DFT results

We ran GGA-PBE on the point defect Br_{S} (site 2 of 2) in BiNb2SbS4 (P-3m1, No. 164) (1 in every 16 substituted) (remark: doubtful) and found that its substitution energy E_sub is 0.84 eV. When Sb substituting for Sn (site 1 of 2) in Li3Ag3Sn2 (Pmm2) (1 in 8) is calculated with GGA-PBE, the substitution energy E_sub is -0.18 eV. When Sb substituting for Cd in CdZn2S3 (P3m1) (1 in 4) is calculated with WC, the substitution energy E_sub is 2.75 eV. When the point defect Hf_{Nb} (next to 3 C and 3 N) in Nb3CN2 (P-6m2, No. 187) (1 in every 12 substituted) is calculated with PW91 (remark: doubtful: it includes the strain energy of another functional's geometry), the substitution energy E_sub is 0.12 eV.